LAK on r2SCAN geometries predicts that a Ga atom (bonded to 4 O; 2.56 Å from the defect) at interstitial H (charge -1; as H on metal; nearest metals In at 1.7 Å, Ga at 2.6 Å, In at 2.7 Å, Ga at 2.8 Å and Zn at 2.8 Å) in amorphous indium gallium zinc oxide with an atomic ratio of In:Ga:Zn = 1:4:1 (remark: such values missed their lab check; a learned potential made the glass; usually not the lowest form at this charge) has a quadrupole interaction constant C_Q of the ⁷¹Ga nucleus of -8.1 MHz.

HSE06 on r2SCAN geometries predicts that a Ga atom (neighbours O at 1.85, 1.89, 2.00 and 2.04 Å; H at 1.60 Å; nearest metal Ga at 2.92 Å; 1.6 Å from the defect) at an O vacancy with one H 4.1 Å away (charge +1; as H on metal; the missing O was bonded to 3 Ga; the metals nearest to the vacant site are Ga at 2.2 Å, Ga at 2.6 Å, Ga at 2.9 Å, Ga at 3.1 Å and Ga at 3.1 Å) in amorphous InGaO_x (In/Ga = 1/5) (remark: such values missed their lab check; a learned potential made the glass) has a quadrupole interaction constant C_Q of the ⁷¹Ga nucleus of -17.2 MHz and an electric field gradient asymmetry parameter of 0.71.